Relaxed structures from a DFT study of the etch step (*Ge)(*GeF)2GeF + NH3(g) → (*Ge)(*GeF)2Ge(NH2) + HF(g) (NH3 replacing F) on Ge(110), with one F on each top Ge atom

They can include metastable forms and reference structures, such as a clean host or a free molecule. Learned potentials proposed many of the starting structures, and made any amorphous part.

A slab (F12Ge60H15N), relaxed in r2SCAN+rVV10 with the first 24 atoms held:
88
Lattice="11.9997 0 0 0 11.3135 0 0 0 27.5" pbc="T T F"
H 2 0.518 6
H 6 0.518 6
H 10 0.518 6
H 0 3.724 6
H 4 3.724 6
H 8 3.724 6
H 2 6.175 6
H 6 6.175 6
H 10 6.175 6
H 0 9.381 6
H 4 9.381 6
H 8 9.381 6
Ge 2 1.414 7.253
Ge 6 1.414 7.253
Ge 10 1.414 7.253
Ge 0 2.828 7.253
Ge 4 2.828 7.253
Ge 8 2.828 7.253
Ge 2 7.071 7.253
Ge 6 7.071 7.253
Ge 10 7.071 7.253
Ge 0 8.485 7.253
Ge 4 8.485 7.253
Ge 8 8.485 7.253
Ge 2.004 0 9.234
Ge 6 -0.001 9.228
Ge 9.996 -0.001 9.233
Ge 0 4.247 9.226
Ge 4.003 4.243 9.237
Ge 7.997 4.243 9.237
Ge 2.003 5.654 9.231
Ge 6 5.659 9.237
Ge 9.997 5.654 9.231
Ge 0 9.901 9.236
Ge 4.001 9.901 9.228
Ge 7.999 9.901 9.228
Ge 2.01 1.42 11.223
Ge 6 1.431 11.206
Ge 9.99 1.421 11.222
Ge 0 2.814 11.201
Ge 4.007 2.849 11.248
Ge 7.993 2.849 11.249
Ge 2.008 7.066 11.225
Ge 9.992 7.066 11.225
Ge 0 8.47 11.22
Ge 4.015 8.473 11.206
Ge 7.985 8.473 11.206
Ge 6 7.04 11.251
Ge 6 0.022 13.196
Ge 0 4.226 13.184
Ge 4.066 4.277 13.248
Ge 7.933 4.277 13.248
Ge 2.011 5.618 13.201
Ge 9.988 5.617 13.201
Ge 0.001 9.883 13.215
Ge 4.009 9.913 13.182
Ge 7.992 9.914 13.181
Ge 1.994 11.308 13.212
Ge 10.007 11.308 13.212
Ge 6 5.804 13.37
Ge 1.996 1.433 15.196
Ge 6 1.414 15.213
Ge 10.005 1.432 15.195
Ge 0 2.814 15.174
Ge 3.999 2.801 15.221
Ge 8.001 2.8 15.221
Ge 2.001 7.069 15.163
Ge 10 7.07 15.162
Ge 0.001 8.442 15.203
Ge 3.961 8.488 15.163
Ge 8.04 8.49 15.162
Ge 6.001 7.23 15.551
F 6.005 5.685 16.388
F 5.998 0.258 16.529
F -0.001 3.924 16.515
F 1.961 0.4 16.593
F 10.038 0.398 16.592
F 2.108 6.08 16.594
F 9.894 6.084 16.594
F 0 9.471 16.602
F 3.829 9.532 16.571
F 8.17 9.533 16.571
F 3.941 3.765 16.666
F 8.064 3.763 16.667
N 6.002 7.992 17.618
H 5.984 9.009 17.651
H 5.188 7.637 18.111
H 6.833 7.667 18.103

A slab (F12Ge60H15N), relaxed in r2SCAN+rVV10 with the first 24 atoms held:
88
Lattice="11.9997 0 0 0 11.3135 0 0 0 27.5" pbc="T T F"
H 2 0.518 6
H 6 0.518 6
H 10 0.518 6
H 0 3.724 6
H 4 3.724 6
H 8 3.724 6
H 2 6.175 6
H 6 6.175 6
H 10 6.175 6
H 0 9.381 6
H 4 9.381 6
H 8 9.381 6
Ge 2 1.414 7.253
Ge 6 1.414 7.253
Ge 10 1.414 7.253
Ge 0 2.828 7.253
Ge 4 2.828 7.253
Ge 8 2.828 7.253
Ge 2 7.071 7.253
Ge 6 7.071 7.253
Ge 10 7.071 7.253
Ge 0 8.485 7.253
Ge 4 8.485 7.253
Ge 8 8.485 7.253
Ge 2.001 0.004 9.239
Ge 5.997 0 9.235
Ge 0.004 4.239 9.236
Ge 3.999 4.238 9.235
Ge 8 4.248 9.23
Ge 2.003 5.651 9.226
Ge 5.994 5.654 9.228
Ge 10.005 5.652 9.232
Ge 0.004 9.904 9.23
Ge 7.998 9.905 9.223
Ge 9.999 11.311 9.227
Ge 3.995 9.898 9.25
Ge 2.005 1.407 11.245
Ge 6.008 1.414 11.228
Ge 10 1.413 11.214
Ge 4.005 2.822 11.228
Ge 8.002 2.836 11.222
Ge 11.998 2.821 11.229
Ge 2.004 7.059 11.217
Ge 5.979 7.094 11.198
Ge 10.008 7.077 11.217
Ge 0.013 8.481 11.214
Ge 7.999 8.475 11.199
Ge 3.982 8.504 11.271
Ge 6.015 0.033 13.243
Ge 4.007 4.231 13.228
Ge 11.973 4.22 13.236
Ge 7.985 4.295 13.191
Ge 1.979 5.619 13.195
Ge 5.978 5.682 13.179
Ge 9.997 5.685 13.228
Ge 0.024 9.891 13.209
Ge 7.993 9.915 13.163
Ge 10.019 11.287 13.19
Ge 2.022 0.004 13.259
Ge 4.029 9.902 13.305
Ge 9.948 1.459 15.12
Ge 7.924 2.794 15.104
Ge 7.949 8.499 15.147
Ge 2.032 1.454 15.248
Ge 4.055 2.819 15.24
Ge 11.987 2.776 15.231
Ge 1.967 7.034 15.179
Ge 5.986 7.076 15.188
Ge 9.964 7.133 15.221
Ge 11.996 8.462 15.199
Ge 3.957 8.408 15.295
Ge 5.96 1.295 15.387
F 4.944 11.185 15.943
F 1.916 5.948 16.537
F 6.138 5.967 16.522
F 7.819 9.631 16.498
F 11.994 9.561 16.549
F 2.009 0.402 16.633
F 9.72 0.457 16.553
F 8.017 3.639 16.648
F 11.901 3.828 16.612
F 4.035 3.905 16.603
F 9.91 6.07 16.595
F 3.811 9.089 16.885
H 7.522 0.29 17.222
N 6.757 0.965 17.306
H 7.117 1.817 17.732
H 6.033 0.549 17.885

A slab (F12Ge60H15N), relaxed in r2SCAN+rVV10 with the first 24 atoms held:
88
Lattice="11.9997 0 0 0 11.3135 0 0 0 27.5" pbc="T T F"
H 2 0.518 6
H 6 0.518 6
H 10 0.518 6
H 0 3.724 6
H 4 3.724 6
H 8 3.724 6
H 2 6.175 6
H 6 6.175 6
H 10 6.175 6
H 0 9.381 6
H 4 9.381 6
H 8 9.381 6
Ge 2 1.414 7.253
Ge 6 1.414 7.253
Ge 10 1.414 7.253
Ge 0 2.828 7.253
Ge 4 2.828 7.253
Ge 8 2.828 7.253
Ge 2 7.071 7.253
Ge 6 7.071 7.253
Ge 10 7.071 7.253
Ge 0 8.485 7.253
Ge 4 8.485 7.253
Ge 8 8.485 7.253
Ge 0.002 4.246 9.231
Ge 3.999 4.24 9.238
Ge 7.996 4.245 9.231
Ge 2.002 5.656 9.238
Ge 5.996 5.656 9.238
Ge 9.999 5.653 9.226
Ge 0.004 9.899 9.234
Ge 3.999 9.9 9.229
Ge 7.995 9.899 9.234
Ge 2 11.311 9.227
Ge 5.998 11.312 9.229
Ge 9.999 11.311 9.236
Ge 2.014 1.426 11.203
Ge 5.984 1.425 11.209
Ge 9.998 1.428 11.221
Ge 0.006 2.832 11.224
Ge 7.991 2.832 11.224
Ge 9.999 7.086 11.2
Ge 0.01 8.479 11.225
Ge 3.998 8.468 11.207
Ge 7.987 8.478 11.223
Ge 3.999 2.859 11.254
Ge 2.006 7.048 11.251
Ge 5.99 7.049 11.25
Ge 9.998 0.014 13.216
Ge 0.008 4.281 13.2
Ge 7.987 4.284 13.197
Ge 5.928 5.619 13.249
Ge 9.998 5.673 13.182
Ge 3.998 9.876 13.198
Ge 8.006 9.902 13.214
Ge 11.992 9.904 13.215
Ge 2.008 11.3 13.178
Ge 5.99 11.297 13.185
Ge 2.066 5.617 13.25
Ge 3.998 4.086 13.379
Ge 1.953 1.412 15.157
Ge 6.041 1.409 15.166
Ge 9.994 1.458 15.203
Ge 7.997 2.835 15.158
Ge 11.993 2.831 15.162
Ge 1.997 7.096 15.222
Ge 5.998 7.096 15.221
Ge 9.998 7.083 15.173
Ge 3.997 8.483 15.212
Ge 8.002 8.464 15.197
Ge 11.992 8.464 15.198
Ge 3.999 2.656 15.573
F 4.005 4.209 16.397
F 10.002 5.973 16.515
F 3.996 9.638 16.528
F 1.811 0.344 16.552
F 6.193 0.384 16.588
F 9.991 0.431 16.603
F 0.104 3.822 16.591
F 7.898 3.824 16.588
F 8.034 9.496 16.594
F 11.95 9.49 16.601
F 1.944 6.135 16.669
F 6.058 6.136 16.668
N 3.982 1.894 17.635
H 3.521 0.987 17.685
H 4.924 1.788 18
H 3.477 2.559 18.214

A slab (F11Ge60H14N), relaxed in r2SCAN+rVV10 with the first 24 atoms held:
86
Lattice="11.9997 0 0 0 11.3135 0 0 0 27.5" pbc="T T F"
H 2 0.518 6
H 6 0.518 6
H 10 0.518 6
H 0 3.724 6
H 4 3.724 6
H 8 3.724 6
H 2 6.175 6
H 6 6.175 6
H 10 6.175 6
H 0 9.381 6
H 4 9.381 6
H 8 9.381 6
Ge 2 1.414 7.253
Ge 6 1.414 7.253
Ge 10 1.414 7.253
Ge 0 2.828 7.253
Ge 4 2.828 7.253
Ge 8 2.828 7.253
Ge 2 7.071 7.253
Ge 6 7.071 7.253
Ge 10 7.071 7.253
Ge 0 8.485 7.253
Ge 4 8.485 7.253
Ge 8 8.485 7.253
Ge -0.001 4.244 9.235
Ge 4 4.247 9.232
Ge 8.001 4.246 9.229
Ge 2 5.656 9.233
Ge 6.001 5.659 9.235
Ge 9.998 5.658 9.231
Ge 0.001 9.9 9.232
Ge 3.999 9.898 9.234
Ge 8 9.895 9.244
Ge 2.002 11.31 9.23
Ge 6 11.307 9.224
Ge 9.998 11.31 9.233
Ge 2.006 1.413 11.219
Ge 5.997 1.413 11.202
Ge 9.995 1.412 11.224
Ge 0.002 2.817 11.22
Ge 4.004 2.832 11.221
Ge 7.994 2.826 11.213
Ge 2.003 7.065 11.23
Ge 6.001 7.08 11.226
Ge 9.997 7.069 11.225
Ge 0.001 8.477 11.219
Ge 4 8.488 11.233
Ge 8 8.496 11.258
Ge 5.997 0.053 13.22
Ge 0.007 4.213 13.225
Ge 4.016 4.234 13.23
Ge 7.988 4.245 13.205
Ge 2.003 5.638 13.223
Ge 10.009 5.63 13.202
Ge 6 5.675 13.224
Ge 4.016 9.918 13.222
Ge 11.999 9.893 13.21
Ge 1.998 11.31 13.214
Ge 10 11.312 13.223
Ge 7.981 9.92 13.265
Ge 2.026 1.435 15.195
Ge 9.981 1.45 15.199
Ge 0.009 2.789 15.231
Ge 4.045 2.788 15.214
Ge 7.969 2.807 15.179
Ge 1.997 7.085 15.201
Ge 6.004 7.1 15.229
Ge 10.005 7.059 15.18
Ge 3.994 8.463 15.199
Ge 8.024 8.453 15.248
Ge 11.992 8.458 15.194
Ge 6.022 1.366 15.29
F 11.974 9.548 16.548
N 6.147 0.06 16.554
F 2.091 0.366 16.569
F 9.858 0.398 16.584
F 3.988 3.838 16.598
F 0.022 3.86 16.595
F 7.978 3.857 16.566
F 2.011 6.041 16.587
F 5.968 6.026 16.592
F 10.016 5.996 16.554
F 3.926 9.475 16.624
F 8.193 9.334 16.737
H 5.284 11.105 17.012
H 6.897 0.156 17.227

A slab (F11Ge60H14N), relaxed in r2SCAN+rVV10 with the first 24 atoms held:
86
Lattice="11.9997 0 0 0 11.3135 0 0 0 27.5" pbc="T T F"
H 2 0.518 6
H 6 0.518 6
H 10 0.518 6
H 0 3.724 6
H 4 3.724 6
H 8 3.724 6
H 2 6.175 6
H 6 6.175 6
H 10 6.175 6
H 0 9.381 6
H 4 9.381 6
H 8 9.381 6
Ge 2 1.414 7.253
Ge 6 1.414 7.253
Ge 10 1.414 7.253
Ge 0 2.828 7.253
Ge 4 2.828 7.253
Ge 8 2.828 7.253
Ge 2 7.071 7.253
Ge 6 7.071 7.253
Ge 10 7.071 7.253
Ge 0 8.485 7.253
Ge 4 8.485 7.253
Ge 8 8.485 7.253
Ge 6 0.001 9.239
Ge 0 4.246 9.234
Ge 4 4.245 9.229
Ge 8 4.245 9.229
Ge 2.001 5.657 9.235
Ge 6 5.655 9.228
Ge 9.999 5.657 9.236
Ge 0 9.898 9.231
Ge 4 9.902 9.232
Ge 8 9.901 9.232
Ge 1.998 11.311 9.23
Ge 10.001 11.31 9.23
Ge 2 1.416 11.216
Ge 5.999 1.406 11.241
Ge 9.999 1.416 11.217
Ge -0.001 2.83 11.227
Ge 4.002 2.824 11.213
Ge 7.996 2.824 11.213
Ge 2.002 7.067 11.235
Ge 5.999 7.078 11.212
Ge 9.998 7.068 11.234
Ge 0 8.478 11.219
Ge 4 8.489 11.227
Ge 7.999 8.49 11.227
Ge 2.003 0.002 13.21
Ge 9.996 0.002 13.21
Ge -0.001 4.226 13.24
Ge 4.003 4.232 13.207
Ge 7.996 4.234 13.207
Ge 2.001 5.649 13.236
Ge 5.999 5.646 13.188
Ge 9.998 5.651 13.236
Ge -0.001 9.907 13.2
Ge 4.018 9.918 13.216
Ge 7.98 9.918 13.216
Ge 5.999 0.057 13.29
Ge 2.029 1.439 15.193
Ge 9.969 1.439 15.193
Ge -0.001 2.779 15.234
Ge 4.028 2.82 15.202
Ge 7.97 2.819 15.201
Ge 1.991 7.102 15.222
Ge 6 7.063 15.178
Ge 10.007 7.103 15.221
Ge 0 8.492 15.195
Ge 4.01 8.453 15.184
Ge 7.988 8.455 15.185
Ge 5.999 1.417 15.386
F 3.933 3.926 16.539
F 8.063 3.922 16.541
F -0.001 9.587 16.544
F 2.131 0.352 16.551
F 9.87 0.352 16.551
F 0 3.853 16.596
F 6.001 6.009 16.556
F 1.971 6.074 16.617
F 10.027 6.074 16.616
F 4.088 9.504 16.584
F 7.911 9.506 16.585
N 5.998 0.529 16.966
H 5.173 11.27 17.119
H 6.825 11.273 17.121

A slab (F11Ge60H14N), relaxed in r2SCAN+rVV10 with the first 24 atoms held:
86
Lattice="11.9997 0 0 0 11.3135 0 0 0 27.5" pbc="T T F"
H 2 0.518 6
H 6 0.518 6
H 10 0.518 6
H 0 3.724 6
H 4 3.724 6
H 8 3.724 6
H 2 6.175 6
H 6 6.175 6
H 10 6.175 6
H 0 9.381 6
H 4 9.381 6
H 8 9.381 6
Ge 2 1.414 7.253
Ge 6 1.414 7.253
Ge 10 1.414 7.253
Ge 0 2.828 7.253
Ge 4 2.828 7.253
Ge 8 2.828 7.253
Ge 2 7.071 7.253
Ge 6 7.071 7.253
Ge 10 7.071 7.253
Ge 0 8.485 7.253
Ge 4 8.485 7.253
Ge 8 8.485 7.253
Ge 0 4.245 9.234
Ge 3.999 4.247 9.23
Ge 8.001 4.247 9.23
Ge 2.001 5.657 9.232
Ge 6 5.659 9.236
Ge 9.999 5.657 9.232
Ge 0 9.9 9.232
Ge 3.999 9.897 9.239
Ge 8.001 9.897 9.238
Ge 2.002 11.311 9.232
Ge 6 11.307 9.223
Ge 9.998 11.311 9.232
Ge 2.005 1.412 11.223
Ge 6 1.414 11.199
Ge 9.995 1.413 11.223
Ge 0 2.817 11.218
Ge 4.006 2.83 11.217
Ge 7.994 2.83 11.217
Ge 2.003 7.067 11.227
Ge 6 7.081 11.227
Ge 9.997 7.067 11.227
Ge 0 8.478 11.22
Ge 4 8.492 11.244
Ge 8 8.492 11.245
Ge 6 0.055 13.217
Ge 0 4.213 13.222
Ge 4.016 4.239 13.218
Ge 7.984 4.239 13.218
Ge 1.997 5.633 13.212
Ge 10.003 5.632 13.211
Ge 6 5.678 13.228
Ge 0 9.893 13.212
Ge 4.018 9.921 13.241
Ge 7.982 9.921 13.241
Ge 1.999 11.311 13.22
Ge 10.001 11.312 13.22
Ge 2.022 1.444 15.198
Ge 9.978 1.444 15.199
Ge 0 2.791 15.228
Ge 4.039 2.796 15.197
Ge 7.961 2.797 15.198
Ge 1.998 7.071 15.19
Ge 6 7.106 15.232
Ge 10.003 7.069 15.189
Ge 0 8.454 15.195
Ge 3.984 8.463 15.222
Ge 8.017 8.46 15.22
Ge 6.001 1.364 15.289
N 6.003 0.051 16.552
F 2.112 0.389 16.582
F 9.885 0.389 16.582
F 4.011 3.846 16.583
F 7.989 3.846 16.584
F 0.002 3.864 16.59
F 2.004 6.019 16.571
F 6 6.033 16.597
F 9.995 6.017 16.57
F 0 9.542 16.55
F 3.851 9.417 16.676
F 8.15 9.412 16.675
H 5.167 11.274 17.116
H 6.836 11.281 17.12
